r2SCAN+rVV10 run on Pnma PtSi(101) on P63/mmc LaSeF(10-12), fit 2 (remark: this method failed a lab check: work of separation) finished: ideal work of separation = 1.10 J/m^2